GGA-PBEsol predicts that the (11-20) surface of AuCuSnBi [P3m1, No. 156] (8.7 Å thick) has a surface formation energy of 0.7 J m-2.

HSEsol gives the (001) surface of Ni3Al (trinickel aluminide) [Pmmn, No. 59] (4.3 Å thick) (remark: doubtful: it includes the strain energy of another functional's geometry) a surface formation energy of 2.3 J m-2.

GGA-PBEsol predicts that the (100) surface of Cs2PtF4Cl2 [I4/mmm, No. 139] (10.4 Å thick) has a surface formation energy of 0.1 J m-2.

LAK gives the (110) surface of AgSnSb [F-43m, No. 216] (11.9 Å thick) (remark: doubtful: it includes the strain energy of another functional's geometry) a surface formation energy of 0.3 J m-2.

HSE12s gives the (11-20) surface of VMoN2 [P-6m2, No. 187] (7.0 Å thick) (remark: doubtful: it includes the strain energy of another functional's geometry) a surface formation energy of 2.8 J m-2.

HSE gives the (100) surface of Sc3Zn7Ga2 [C2/m, No. 12] (8.5 Å thick) (remark: doubtful: it includes the strain energy of another functional's geometry) a surface formation energy of 1.1 J m-2.

TM predicts that the (11-20) surface of Ti4C2GeSn [P-6m2, No. 187] (7.8 Å thick) (remark: doubtful: it includes the strain energy of another functional's geometry) has a surface formation energy of 2.5 J m-2.

HSE gives the (110) surface of ZrCu2Zn [Fm-3m, No. 225] (10.8 Å thick) (remark: doubtful: it includes the strain energy of another functional's geometry) a surface formation energy of 1.8 J m-2.

vdW-DF2 predicts that the (110) surface of Rh5Ni [P4/mmm, No. 123] (5.7 Å thick) (remark: doubtful: it includes the strain energy of another functional's geometry) has a surface formation energy of 1.8 J m-2.

optB86b-vdW gives the (110) surface of NbWGe4 [C2/m] (12.4 Å film) (remark: doubtful: it includes the strain energy of another functional's geometry) a surface formation energy of 1.9 J m-2.

SevenNet-0 (machine-learned potential) predicts that the (110) surface of Ti3NSe [Cmcm, No. 63] (6.1 Å thick) has a surface formation energy of 1.5 J m-2.

DFT-LDA gives the (110) surface of V9Ir [C2/m, No. 12] (7.9 Å thick) (remark: doubtful: it includes the strain energy of another functional's geometry) a surface formation energy of 3.4 J m-2.

HSE gives the (11-20) surface of beta-strontium carbodiimide (3.9 Å thick) a surface formation energy of 0.5 J m-2.

GGA-PBEsol predicts that the (010) surface of Ga2BP3 [Cm] (16.3 Å film) has a surface formation energy of 0.9 J m-2.

r²SCAN+SOC predicts that the (11-20) surface of Sr3NBi [P6_3/mmc, No. 194] (14.5 Å thick) (remark: doubtful: it includes the strain energy of another functional's geometry) has a surface formation energy of 0.7 J m-2.

WC predicts that the (11-20) surface of BeCdZnTe3 [P3m1, No. 156] (8.5 Å thick) (remark: doubtful: it includes the strain energy of another functional's geometry) has a surface formation energy of 0.3 J m-2.

DFT-LDA gives the (010) surface of Ga3Al2N2Sb3 [Cm, No. 8] (5.7 Å thick) a surface formation energy of 0.4 J m-2.

r²SCAN+SOC gives the (100) surface of BaAg4Sb2 [P4_2/mnm, No. 136] (4.2 Å thick) a surface formation energy of 0.7 J m-2.

DFT-LDA predicts that the (11-20) surface of CaAlSiH [P3m1, No. 156] (8.2 Å thick) (remark: doubtful: it includes the strain energy of another functional's geometry) has a surface formation energy of 1.1 J m-2.

HISS gives the (101) surface of α-sodium tetrahydroaluminate (9.0 Å thick) (remark: doubtful: it includes the strain energy of another functional's geometry) a surface formation energy of 0.2 J m-2.

GGA-PBEsol gives the (100) surface of TaB2 (tantalum diboride) [I4_1/amd, No. 141] (6.4 Å thick) a surface formation energy of 2.8 J m-2.

SevenNet-0 (machine-learned potential) gives the (110) surface of CsPSSe2 [Immm] (11.4 Å film) a surface formation energy of 0.0 J m-2.

optB88-vdW gives the (110) surface of Cs2AgIrCl6 [Fm-3m] (7.1 Å film) (remark: doubtful: it includes the strain energy of another functional's geometry) a surface formation energy of 0.4 J m-2.

r²SCAN gives the (100) surface of SnGeO4 [I41md] (9.8 Å film) (remark: doubtful: the cell isn't fully relaxed) a surface formation energy of 1.2 J m-2.

mBEEF predicts that the (010) surface of SrO2 (strontium dioxide) [C2/c, No. 15] (7.6 Å thick) (remark: doubtful: it includes the strain energy of another functional's geometry) has a surface formation energy of 1.0 J m-2.

r²SCAN predicts that the (11-20) surface of Mg3TiRh4 [R-3m, No. 166] (4.3 Å thick) has a surface formation energy of 1.8 J m-2.

r²SCAN gives the (110) surface of Zr5Fe4Co [P4/mmm, No. 123] (4.4 Å thick) a surface formation energy of 1.7 J m-2.

vdW-DF3-opt2 gives the (010) surface of RuB (ruthenium monoboride) [Immm, No. 71] (7.4 Å thick) (remark: doubtful: it includes the strain energy of another functional's geometry) a surface formation energy of 3.4 J m-2.

GGA-PBEsol predicts that the (100) surface of Pb5SSe3Te [I4mm, No. 107] (8.7 Å thick) has a surface formation energy of 0.3 J m-2.

HSE12 gives the (100) surface of K2TlVSe4 [I-42m] (7.8 Å film) (remark: doubtful: it includes the strain energy of another functional's geometry) a surface formation energy of 0.2 J m-2.

r²SCAN+D3(BJ)-ATM predicts that the (110) surface of Sc3Rh2Ag [P4/mmm] (6.8 Å film) has a surface formation energy of 1.7 J m-2.

GGA-PBEsol predicts that the (110) surface of Mg2IrZn2 [C2/c] (8.5 Å film) has a surface formation energy of 1.1 J m-2.